[r2SCAN+rVV10] TiO2 (rutile phase, 16-f.u. supercell, 1 Ti replaced with Ce), stress-free cell, SG Cm (remark: not checked against measurements; the rutile cell can't hold a distortion that may lower it): mean bond length of Ti = 1.956 Å, shortest bond of Ti = 1.885 Å, effective coordination number of Ti = 5.9, largest displacement of Ti from its ideal site = 0.12 Å, mean bond length of Ce = 2.189 Å, shortest bond of Ce = 2.167 Å
[LAK on r2SCAN geometries] amorphous In-Ga-Zn oxide (In:Ga:Zn = 4:1:1), O atom (bonded to 3 In and 1 Zn; 3.49 Å from the defect) at an O vacancy holding one H (charge -1; as H on metal; the missing O was bonded to 3 In; nearest metals In at 2.0 Å, In at 2.1 Å, In at 2.3 Å, In at 3.1 Å and In at 3.3 Å) (remark: such values missed their lab check; a learned potential made the glass; metals trap two of the electrons, and in HSE06 such forms are almost never as stable as charge +1; includes a lasting rearrangement of the glass; the sign means little, as η is near 1): quadrupole coupling C_Q of ¹⁷O = -2.91 MHz
[r2SCAN-D4//ωB97X-D3(BJ)] isolated-molecule (gas-phase) reaction V(N(CH3)2)4 + HCOOH → V(N(CH3)2)3(HCOO) + HN(CH3)2 (remark: the same calculation in ωB97M-V missed its lab check on transition metals' reaction enthalpies): reaction enthalpy at 298 K = -66.2 kJ/mol
[LC-ωPBE-D3(BJ)/SMD//B3LYP-D4 with no outer waters] [Zr(OH)4(H2O)2](aq) + C6H9NO6 ⇌ [Zr(C6H6NO6)(OH)(H2O)3](aq) + 2 H2O, ligand, in any protonation state: nitrilotriacetate (remark: not checked against measurements, and ωB97M-V/SMD's mean absolute error on binding constants is 9.3 log units): log10 of the equilibrium constant at 25 °C = 22.4
[RPBE//r2SCAN+rVV10] slab of Si0.5Ge0.5(100) with OH and H bonded to the Si and Ge atoms of each dimer, respectively, on alternating sides of the row, etch step (*Ge)(*GeH)(*Si)Si(OH) + HBr(g) → (*Ge)(*Si)SiBr(OH) + *GeH2 (HBr breaking the Si-Ge dimer bond), target Si bound before the step to O at 1.66 Å, another Si at 2.36 Å and two Ge neighbours at 2.40 and 2.46 Å, 2.46 Å bond severed, in-plane cell area 1.22 nm² (remark: not checked against measurements; one random arrangement of the alloy): adsorption energy before reaction (negative if bound) = -0.09 eV, reaction energy (from the separated reactants to the product) = -0.33 eV
[HSE06] O vacancy close to the GaAs(110)/HfO2 interface, 4.2 Å into amorphous HfO2 from interface 1, the upper GaAs(110) face against HfO2, site bonded to 4 Hf (remark: one site in one model; the defect moves or rebonds away from this site): net spin moment (charge state +2) = 0.00 μB, shortest distance across the vacancy, Hf-Hf (charge state +2) = 3.31 Å
[r2SCAN] Y/W co-substituted Pca2₁ HfO2 (Y on 6.25% of cation sites, W on 3.12% of cation sites), no applied stress, one quasirandom Hf29Y2WO64 supercell, lowest-energy route found for polarity inversion of 32 f.u., path unconstrained (remark: not checked against measurements): switching barrier = 49.2 meV per formula unit
[harmonic transition-state theory on r2SCAN+rVV10//rev-vdW-DF2] the reaction Ru(acac)3* → Ru(CH3C(O)CC(CH3)O)(acac)2* + H* on Al-terminated RuAl(100) precovered with 1.9 CH3CH(CH2)CH3 per nm², 1.61 nm² cell, acac: acetylacetonate (remark: the same calculation in rev-vdW-DF2 missed its lab check on clean surfaces' barriers; may be too fast, as any rise to the separated fragments isn't counted): log10 of the forward rate constant in s⁻¹ (200 °C) = -10.0, log10 of the forward rate constant in s⁻¹ (300 °C) = -5.9, log10 of the forward rate constant in s⁻¹ (400 °C) = -3.1